Calculated properties

At the r2SCAN+rVV10 level, wurtzite GaN with Be on 25% of the cation sites and Si on 25% of the cation sites (stress-free, one quasi-random Ga24Be12Si12N48 cell, lowest unconstrained path found for polarization reversal in 48 formula units) shows a volume per cation site (TS) of 20.14 Å3, a c/a ratio at the transition state of 1.642 and a computed band-gap energy (at the transition state) of 3.01 eV.

At the DFT-r2SCAN level, the V_Mo–Cl complex in molybdenum phosphide (MoP) [No. 187] (Cl uptake from HCl with H2 evolution, at a site bordered by 2 Mo and 6 P, counting the cost of creating the vacancy by moving one Mo to its elemental phase) (remark: not checked against measurements) shows a heat of solution without zero-point correction of 6.09 eV and a zero-point-corrected energy of solution ΔE_sol of 6.10 eV.

According to G0W0@ωB97X-D3(BJ)//ωB97X-D3(BJ), gaseous Rh(NO) (name: nitrosylrhodium) (remark: not checked against measurements) has an EB of occupied level 7 (numbered from the HOMO, degenerate levels grouped) of 35.9 eV.

At the r2SCAN+rVV10//rev-vdW-DF2 level, COH(a) → CO(a) + H(a) on the Rh(100) facet (remark: not checked against measurements) shows a ΔE of reaction with adsorbates at infinite separation of -0.69 eV.

According to RPBE, Rh segregated at the Σ3 (111)[1-10] symmetric tilt grain boundary in fcc Cu (0.66 nm² per solute atom) (remark: the same calculation in r2SCAN missed its lab check) has an E_seg,min (from a bulk Cu substitutional site, negative if bound) of 0.03 eV.

At the DFT-HSE06 level, O-site C complexed with Ga-site Zn (C_O–Zn_Ga) in beta-gallia [No. 12] (charge 0, spin 1/2, on the Ga site with 4 O at a mean 1.84 Å and the O site with 3 Ga at a mean 1.87 Å, about C1 symmetry, nucleus: O with 1 Zn at 1.95 Å and 3 Ga at 1.97 to 2.02 Å, 2.92 Å from the atom with the most spin) shows an oxygen-17 hyperfine interaction tensor eigenvalue closest to zero of -8.10 MHz, an intermediate-magnitude principal value of the ¹⁷O hyperfine tensor of -8.33 MHz, a ¹⁷O HFC principal value Aii (greatest in magnitude) of -25.2 MHz and a core-polarization contribution to the ¹⁷O isotropic hyperfine coupling constant of 4.50 MHz.

According to r2SCAN with semicore states, an In atom (bonded to 5 O at 2.08 to 2.24 Å) in amorphous In-Zn-O with In:Zn = 1:5 (melt-quench model no. 5, without defects) (remark: such values missed their lab check, which had only other elements; a learned potential made the glass) has a ¹¹⁵In NQCC (C_Q) of -197 MHz.

At the DFT-r2SCAN level, an O atom (bonded to 2 Ga and 2 Zn; 2.99 Å from the defect) at an O vacancy holding one H (charge -1; as H on metal; the missing O was bonded to 2 Ga and 1 Zn; nearest metals Ga at 1.9 Å, Zn at 2.1 Å, Ga at 2.6 Å, Zn at 3.0 Å and Zn at 3.1 Å) in amorphous Ga-Zn-O with Ga:Zn = 1:1 (remark: not checked against measurements; a learned potential made the glass; metals trap two of the electrons; without the cell's charged background, about 0.2 eV higher per unit of positive charge; with the core hole its sign may differ) shows an initial-state O 1s core-level shift (CLS) from the mean O binding energy in the defect-free film of 0.94 eV and a ΔEB(O 1s, initial state) with respect to the same site in the defect-free cell of -0.12 eV.